{"compound": "GeAsTe", "space_group": "Pnna", "system": "at 300 K", "method": "r2SCAN+rVV10", "ω at 50% κ_ph accumulation (100 nm grains) [cm⁻¹]": 36, "ω at 90% κ_ph accumulation (100 nm grains) [cm⁻¹]": 101}
{"compound": "triclinic NiSb2F12 (nickel(II) hexafluoroantimonate)", "space_group": "P-1, #2", "method": "r2SCAN+U+rVV10", "phonon contribution to the Helmholtz free energy (T = 50 K) [meV/atom]": 58, "phonon contribution to the Helmholtz free energy (T = 100 K) [meV/atom]": 56, "phonon contribution to the Helmholtz free energy (T = 200 K) [meV/atom]": 44, "phonon contribution to the Helmholtz free energy (T = 298 K) [meV/atom]": 24, "phonon contribution to the Helmholtz free energy (T = 600 K) [meV/atom]": -75, "phonon contribution to the Helmholtz free energy (T = 1000 K) [meV/atom]": -263}
{"compound": "tetragonal Sr4BiSbO", "space_group": "I4mm, #107", "system": "temperature: 300 K", "method": "r2SCAN+rVV10", "median mean free path (MFP) of heat-conducting phonons [nm]": 25, "median group velocity v_g of the heat carriers [km/s]": 2.0, "τ_median of heat-conducting phonons [ps]": 13}
{"compound": "monoclinic C10H8AgClN2", "space_group": "C2/c, #15", "method": "r2SCAN with spin–orbit coupling", "900 K intrinsic carrier concentration [per cm³]": 6.4e+16}
{"compound": "Sc3OsC4", "space_group": "C2/m", "system": "holes", "method": "HSE06 with spin–orbit coupling", "absolute Seebeck coefficient S(T = 900 K) at doping level N = 1e+18 cm⁻³ [μV/K]": 30, "absolute Seebeck coefficient S(T = 900 K) at doping level N = 1e+19 cm⁻³ [μV/K]": 30, "absolute Seebeck coefficient S(T = 900 K) at doping level N = 1e+20 cm⁻³ [μV/K]": 30, "absolute Seebeck coefficient S(T = 900 K) at doping level N = 1e+21 cm⁻³ [μV/K]": 31}
{"compound": "orthorhombic SrCu2O3", "space_group": "Cmmm, #65", "method": "DFT-r2SCAN", "root-mean-square displacement of Sr along one axis at 0 K [Å]": 0.039, "root-mean-square displacement of Cu along one axis at 0 K [Å]": 0.040, "root-mean-square displacement of O along one axis at 0 K [Å]": 0.060}
{"compound": "monoclinic KYGeS4", "space_group": "P2_1, #4", "method": "r2SCAN+rVV10", "root-mean-square displacement of K along one axis at 298 K [Å]": 0.164, "root-mean-square displacement of Y along one axis at 298 K [Å]": 0.103, "root-mean-square displacement of Ge along one axis at 298 K [Å]": 0.101, "root-mean-square displacement of S along one axis at 298 K [Å]": 0.115}
{"compound": "monoclinic Ba2As2O5", "space_group": "P2_1/c, #14", "method": "DFT-r2SCAN", "root-mean-square displacement of Ba along one axis at 0 K [Å]": 0.039, "root-mean-square displacement of As along one axis at 0 K [Å]": 0.042, "root-mean-square displacement of O along one axis at 0 K [Å]": 0.068}
{"compound": "tetragonal Ag2Cu2O3", "space_group": "I4_1/amd, #141", "method": "DFT-r2SCAN", "high-frequency edge of the phonon DOS [cm⁻¹]": 652, "highest longitudinal-optic mode frequency at the Brillouin zone centre [cm⁻¹]": 652, "mean phonon frequency [cm⁻¹]": 280, "Debye temperature θ_D from the average phonon frequency [K]": 538, "width of the largest phonon bandgap [cm⁻¹]": 0, "phonon zero-point energy E_ZP [meV/atom]": 52.1}
{"compound": "B20 RuGe", "system": "free holes", "method": "HSE06 with spin–orbit coupling", "peak thermoelectric power factor per relaxation time at room temperature [×10¹⁰ W/(m K² s)]": 16, "peak thermoelectric power factor per relaxation time at 600 K [×10¹⁰ W/(m K² s)]": 38, "peak thermoelectric power factor per relaxation time at 900 K [×10¹⁰ W/(m K² s)]": 54}
{"compound": "rhombohedral Hg3(BO3)2 (mercury(II) orthoborate)", "space_group": "R-3c, #167", "method": "r2SCAN+rVV10", "average Hg vibrational frequency ω_av [cm⁻¹]": 94, "average B vibrational frequency ω_av [cm⁻¹]": 889, "average O vibrational frequency ω_av [cm⁻¹]": 495}
{"compound": "tetragonal MgIn2Te4 (magnesium indium telluride)", "space_group": "I-4, #82", "method": "r2SCAN with spin–orbit coupling", "900 K intrinsic carrier concentration [per cm³]": 7.8e+15}
{"compound": "triclinic HfZr3O8", "space_group": "P1, #1", "method": "DFT-r2SCAN", "average on-site IFC (Hf) [N/m]": 352, "average on-site IFC (Zr) [N/m]": 341, "average on-site IFC (O) [N/m]": 216}
{"compound": "rhombohedral La3ScO6", "space_group": "R-3, #148", "system": "temperature: 300 K", "method": "DFT-r2SCAN", "ω at 50% κ_ph accumulation (100 nm grains) [cm⁻¹]": 58, "ω at 90% κ_ph accumulation (100 nm grains) [cm⁻¹]": 146}
{"compound": "monoclinic BaSF", "space_group": "C2/m, #12", "method": "DFT-r2SCAN", "remark": "without LO-TO splitting", "highest phonon wavenumber at q = 0 (without LO–TO splitting) [cm⁻¹]": 496}
{"compound": "tetragonal Zr8RhPd3", "space_group": "P4/mmm, #123", "method": "DFT-r2SCAN", "T_c assuming an effective Coulomb repulsion μ* of 0.10 [K]": 1.5, "T_c assuming an effective Coulomb repulsion μ* of 0.16 [K]": 0.46}